Simulation summary

Q: What does HSE06 give for a C vacancy near the interface of SiO2 on 4H-SiC(1-100) (2.1 Å into the 4H-SiC from interface 2, at a site bonded to 4 Si) (remark: one site in one model; the defect moves or rebonds away from this site; this method missed its lab check; includes rebonding)?
A: The ε_vert(+2 → +1) − E_VBM of 4H-SiC is 2.50 eV, the lattice relaxation energy following the vertical +2 → +1 transition is 0.83 eV, the ε_vert(+1 → +2) − E_VBM of 4H-SiC is 0.78 eV, the lattice relaxation energy following the vertical +1 → +2 transition is 0.88 eV and the mass-weighted displacement ΔQ between charge states +2 and +1 is 4.3 amu^½ Å.

Task: estimate the HSE06 result for Si_C near the 4H-SiC(0001)/Al2O3 interface (0.5 Å into 4H-SiC from interface 2, the C face (000-1) against Al2O3, site bonded to 1 O + 3 Si) (remark: one site in one model; a metastable level; involves a charge that breaks a bond of the interface's own; not converged with the cell's size; this method missed its lab check; includes rebonding).
Answer: ε_vert(-1 → 0) − E_VBM of 4H-SiC 0.17 eV, lattice relaxation energy following the vertical -1 → 0 transition 1.73 eV and mass-weighted displacement ΔQ between charge states 0 and -1 12.7 amu^½ Å